Simulation summary

r2SCAN+rVV10 gives a neutral vacant chromium site in Cr₂GaKO₈ [C2/m, No. 12] (cell size N_atoms = 36) a cell spin magnetic moment of 2 μB and a max. atomic spin moment ms of 0.845 μB.
r2SCAN gives a neutral phosphorus-on-cobalt antisite in CoLiPO₄ [C2/c, No. 15] (cell size N_atoms = 42) a cell spin magnetic moment of 14 μB and a max. atomic spin moment ms of 2.574 μB.
r2SCAN gives Ag substituting for Mg (4-fold site) in Mg3BN3 [P4/mmm] (1 in 24) a cell spin magnetic moment of 0.926 μB and a max. atomic spin moment ms of 0.268 μB.
PBEsol predicts that tellurium at the boron position in AgBC₄N₄ [P4̄3m, No. 215] (site fraction 1/4) has a cell spin magnetic moment of 1 μB and a max. atomic spin moment ms of 0.190 μB.
PBEsol gives V substituting for Te in γ-TeO2 [P212121] (1 in 8) (remark: doubtful: it relaxed to a cell whose proportions differ from the given one's by over 8%) a cell spin magnetic moment of 1 μB and a max. atomic spin moment ms of 0.668 μB.
PBEsol gives a neutral indium-on-germanium antisite in In₂CdGeO₆ [R3, No. 146] (cell size N_atoms = 40) a cell spin magnetic moment of 0.999 μB and a max. atomic spin moment ms of 0.078 μB.
PBEsol gives bromine at the sulfur position (site 2 of 3) in CrY₃BeS₇ [P6₃, No. 173] (site fraction 1/14) (remark: not the ground state; doubtful: the moment doesn't fit the electron count, so bands are partly filled on this k-mesh) a cell spin magnetic moment of 6.5 μB and a max. atomic spin moment ms of 2.836 μB.
HLE17 predicts that S substituting for Cl (site 2 of 3) in YBiCl6 [C2] (1 in 24) has a cell spin magnetic moment of 0.999 μB and a max. atomic spin moment ms of 0.600 μB.
PBEsol predicts that a neutral vacant oxygen site (2-fold site) in PrC₃O₆H₃ [R3m, No. 160] (cell size N_atoms = 26) has a cell spin magnetic moment of 4 μB and a max. atomic spin moment ms of 1.945 μB.
r2SCAN gives a neutral Na-on-Zn antisite (site 2 of 3) in KNaZn3O4 [Cm] (27-atom cell) a cell spin magnetic moment of 0.971 μB and a max. atomic spin moment ms of 0.288 μB.
r2SCAN+D3(BJ) gives Bi substituting for Se in Be3ZnSe4 [P-43m] (1 in 32) a cell spin magnetic moment of 1 μB and a max. atomic spin moment ms of 0.179 μB.
LDA gives selenium at the chlorine position (next to 2 Cd) in CdK₂Cl₄ [C2/m, No. 12] (site fraction 1/16) a cell spin magnetic moment of 1 μB and a max. atomic spin moment ms of 0.736 μB.
HSE03 gives a neutral cobalt-on-iridium antisite in CoIr₂Ti₄ [R3̄m, No. 166] (cell size N_atoms = 28) (remark: doubtful) a cell spin magnetic moment of 3.723 μB.
r2SCAN predicts that a neutral vacant strontium site (site 2 of 2) in CoHfSr₄O₈ [Cmmm, No. 65] (cell size N_atoms = 28) (remark: doubtful) has a cell spin magnetic moment of 4 μB and a max. atomic spin moment ms of 1.338 μB.
PBEsol gives arsenic at the selenium position (next to 3 Cd and 1 Zn) in ZnCd₂Se₃ [P31m, No. 157] (site fraction 1/18) (remark: doubtful: the moment doesn't fit the electron count, so bands are partly filled on this k-mesh) a cell spin magnetic moment of 0.500 μB and a max. atomic spin moment ms of 0.115 μB.
PBEsol predicts that arsenic at the oxygen position (site 1 of 3) in θ-Al₂O₃ [C2/m, No. 12] (site fraction 1/36) has a cell spin magnetic moment of 1 μB and a max. atomic spin moment ms of 0.312 μB.